DFT-LDA gives Cs1 K1 Pd1 Si2 (P3m1, trigonal) (lattice parameters set to CsRbPdSi₂ values) a Voigt–Reuss–Hill shear modulus of 8.61 GPa, an E_Hill of 22.57 GPa, an elastic constant C11 of 18.39 GPa, an elastic constant C12 of 8.54 GPa and an elastic constant C13 of 3.28 GPa.
SevenNet-l3i5 (machine-learned potential) gives S1 Se1 Te2 Zn4 (I4̄, tetragonal) a Voigt–Reuss–Hill shear modulus of 19.90 GPa, an E_Hill of 53.10 GPa, an elastic constant C11 of 71.27 GPa, an elastic constant C12 of 46.51 GPa, an elastic constant C13 of 45.46 GPa and an elastic constant C33 of 63.89 GPa.
r2SCAN meta-GGA gives CuRu4Ni3 (P2/m) a Voigt–Reuss–Hill shear modulus of 120.3 GPa, an E_Hill of 312.7 GPa, a VRH Poisson's ratio of 0.300, a longitudinal wave velocity of the polycrystalline aggregate of 6.228 km/s, a transverse sound velocity v_t of the polycrystalline aggregate of 3.329 km/s and an elastic Debye temperature θ_D of 479.4 K.
EAM (force field) predicts that Ag1 Cu5 Ni1 (R3m, rhombohedral) has a Voigt–Reuss–Hill shear modulus of 30.43 GPa, an E_Hill of 84.25 GPa, an elastic constant C11 of 163.7 GPa, an elastic constant C12 of 94.80 GPa, an elastic constant C13 of 87.94 GPa and an elastic constant C33 of 234.5 GPa.
SevenNet-l3i5 (machine-learned potential) gives IrNiAg3Pt2 (Cm) a Voigt–Reuss–Hill shear modulus of 37.85 GPa, an E_Hill of 104.5 GPa, a VRH Poisson's ratio of 0.381, a longitudinal wave velocity of the polycrystalline aggregate of 3.698 km/s, a transverse sound velocity v_t of the polycrystalline aggregate of 1.622 km/s and an elastic Debye temperature θ_D of 216.8 K.
MACE-MPA-0 (machine-learned potential) gives Au3 In3 Pd2 (P6̄2m, hexagonal) a Voigt–Reuss–Hill shear modulus of 22.20 GPa, an E_Hill of 61.12 GPa, an elastic constant C11 of 135.8 GPa, an elastic constant C12 of 88.68 GPa, an elastic constant C13 of 70.03 GPa and an elastic constant C33 of 76.16 GPa.
MACE-MPA-0 (machine-learned potential) gives K2H4SnS2O10 (P-1) a Voigt–Reuss–Hill shear modulus of 7.53 GPa, an E_Hill of 20.35 GPa, a VRH Poisson's ratio of 0.351, a longitudinal wave velocity of the polycrystalline aggregate of 3.533 km/s, a transverse sound velocity v_t of the polycrystalline aggregate of 1.694 km/s and an elastic Debye temperature θ_D of 234.5 K.
MACE-MPA-0 (machine-learned potential) gives In6N2P3As (P3m1) a Voigt–Reuss–Hill shear modulus of 25.80 GPa, an E_Hill of 68.78 GPa, an elastic constant C11 of 106.2 GPa, an elastic constant C12 of 55.68 GPa, an elastic constant C13 of 42.96 GPa and an elastic constant C33 of 122.7 GPa.
SevenNet-0 (machine-learned potential) gives As2 Be4 Cs1 P1 (C2/m, monoclinic) a Voigt–Reuss–Hill shear modulus of 20.15 GPa, an E_Hill of 52.06 GPa, an elastic constant C11 of 69.03 GPa, an elastic constant C12 of 29.56 GPa, an elastic constant C13 of 23.08 GPa and an elastic constant C33 of 86.39 GPa.
SevenNet-0 (machine-learned potential) gives Pt5Au3 (R-3m) a Voigt–Reuss–Hill shear modulus of 28.78 GPa, an E_Hill of 82.37 GPa, an elastic constant C11 of 258.0 GPa, an elastic constant C12 of 181.9 GPa, an elastic constant C13 of 166.4 GPa and an elastic constant C33 of 245.9 GPa.
N12 gives Hg3 Mg1 S1 Te3 (Amm2, orthorhombic) a Voigt–Reuss–Hill shear modulus of 12.82 GPa, an E_Hill of 34.67 GPa, a VRH Poisson's ratio of 0.352, a longitudinal wave velocity of the polycrystalline aggregate of 2.899 km/s, a transverse sound velocity v_t of the polycrystalline aggregate of 1.384 km/s and an elastic Debye temperature θ_D of 145.5 K.
r2SCAN+D3(BJ) gives CCl2OS (P21/c) a Voigt–Reuss–Hill shear modulus of 5.14 GPa, an E_Hill of 12.93 GPa and a VRH Poisson's ratio of 0.258.
SevenNet-l3i5 (machine-learned potential) predicts that Al4MnPd5 (P4/mmm) (remark: not the ground state; doubtful: it relaxed to a cell whose proportions differ from the given one's by over 8%) has a Voigt–Reuss–Hill shear modulus of 27.52 GPa, an E_Hill of 77.26 GPa, an elastic constant C11 of 173.6 GPa, an elastic constant C12 of 128.9 GPa, an elastic constant C13 of 126.7 GPa and an elastic constant C33 of 130.5 GPa.
MACE-MPA-0 (machine-learned potential) predicts that Al2 Pd1 Pt3 Y2 (P3m1, trigonal) has a Voigt–Reuss–Hill shear modulus of 49.52 GPa, an E_Hill of 129.5 GPa, an elastic constant C11 of 186.7 GPa, an elastic constant C12 of 95.56 GPa, an elastic constant C13 of 69.79 GPa and an elastic constant C33 of 169.7 GPa.
SevenNet-0 (machine-learned potential) predicts that Fe2MnPdNi4 (P4/mmm) has a Voigt–Reuss–Hill shear modulus of 45.18 GPa, an E_Hill of 122.6 GPa, an elastic constant C11 of 167.9 GPa, an elastic constant C12 of 120.5 GPa, an elastic constant C13 of 125.2 GPa and an elastic constant C33 of 213.1 GPa.
PET-OMat-S (machine-learned potential) gives Ag5 Ni3 (Amm2, orthorhombic) a Voigt–Reuss–Hill shear modulus of 34.31 GPa, an E_Hill of 93.35 GPa, a VRH Poisson's ratio of 0.360, a longitudinal wave velocity of the polycrystalline aggregate of 3.996 km/s, a transverse sound velocity v_t of the polycrystalline aggregate of 1.866 km/s and an elastic Debye temperature θ_D of 253.2 K.
PET-OMAD-S (machine-learned potential) predicts that Hg1 Li2 Se4 Si1 (Pmn2₁, orthorhombic) has a Voigt–Reuss–Hill shear modulus of 12.41 GPa, an E_Hill of 33.27 GPa, a VRH Poisson's ratio of 0.341, a longitudinal wave velocity of the polycrystalline aggregate of 3.239 km/s, a transverse sound velocity v_t of the polycrystalline aggregate of 1.592 km/s and an elastic Debye temperature θ_D of 185.4 K.
When SiC (6-layer polytype, P63mc) is measured, the Young's modulus is 421 GPa (ceramic, 298 K, densified with 0.5 wt% B4C and 2 wt% C, mostly 6H with some 15R). When SiC (6H, P63mc) is measured, the Poisson's ratio is 0.17. When SiC (alpha, P63mc) is measured, the shear modulus is 180 GPa (ceramic, 298 K, sintered, nearly fully dense, B and C sintering aids). When SiC (phase not stated) is measured, the longitudinal speed of sound is 11.7 km/s (ceramic, armour-grade tile, density 3.155 g/cm3, ultrasonic) and the transverse speed of sound is 7750 m/s (ceramic, ultrasonic pulse-echo). r2SCAN meta-GGA predicts that SiC (Pnnm) has a Voigt–Reuss–Hill shear modulus of 175.1 GPa, an E_Hill of 410.9 GPa, a VRH Poisson's ratio of 0.173, a longitudinal wave velocity of the polycrystalline aggregate of 12.01 km/s and a transverse sound velocity v_t of the polycrystalline aggregate of 7.546 km/s.
PET-OMat-S (machine-learned potential) gives Cr8 Ti1 V3 (P4̄m2, tetragonal) a Voigt–Reuss–Hill shear modulus of 66.90 GPa, an E_Hill of 180.9 GPa, an elastic constant C11 of 299.2 GPa, an elastic constant C12 of 145.5 GPa, an elastic constant C13 of 166.8 GPa and an elastic constant C33 of 276.6 GPa.
PET-OMat-S (machine-learned potential) predicts that Sr2LiAgIn4Si2 (Amm2) has a Voigt–Reuss–Hill shear modulus of 23.02 GPa, an E_Hill of 58.48 GPa, a VRH Poisson's ratio of 0.270, a longitudinal wave velocity of the polycrystalline aggregate of 3.669 km/s, a transverse sound velocity v_t of the polycrystalline aggregate of 2.058 km/s and an elastic Debye temperature θ_D of 234.4 K.
SevenNet-l3i5 (machine-learned potential) gives Al8 Pd1 Pt3 (Pm3̄m, cubic) a Voigt–Reuss–Hill shear modulus of 12.46 GPa, an E_Hill of 36.19 GPa, an elastic constant C11 of 136.9 GPa, an elastic constant C12 of 121.9 GPa, an elastic constant C44 of 17.48 GPa and a VRH Poisson's ratio of 0.453.
MACE-MPA-0 (machine-learned potential) predicts that As1 Lu1 Sb1 Y1 (R3m, rhombohedral) (lattice parameters set to LaYAsSb values) has a Voigt–Reuss–Hill shear modulus of 31.75 GPa, an E_Hill of 75.76 GPa, an elastic constant C11 of 79.13 GPa, an elastic constant C12 of 19.67 GPa, an elastic constant C13 of 22.38 GPa and an elastic constant C33 of 83.66 GPa.
DFT (PBEsol) gives H2 Hf1 Se1 (R3m, rhombohedral) a Voigt–Reuss–Hill shear modulus of 76.68 GPa, an E_Hill of 188.2 GPa, an elastic constant C11 of 242.8 GPa, an elastic constant C12 of 67.97 GPa and an elastic constant C13 of 38.76 GPa.
EAM (force field) predicts that Co10 Mo1 Ti1 (R3̄, rhombohedral) has a Voigt–Reuss–Hill shear modulus of 39.94 GPa, an E_Hill of 110.6 GPa, an elastic constant C11 of 216.4 GPa, an elastic constant C12 of 162.2 GPa, an elastic constant C13 of 99.65 GPa and an elastic constant C33 of 286.2 GPa.